Calculated properties

formula & system & functional & remark & segregation energy from the same sort of site in bulk NiAl (negative if bound) (most stable site) [eV] \\
\hline
cobalt incorporated on the nickel sublattice at the Σ5 (310) symmetric tilt grain boundary about [001] in CsCl-type NiAl & solute coverage 1.29 atoms/nm² & RPBE & not checked against measurements; the solute's site lies off the boundary plane & 0.02 \\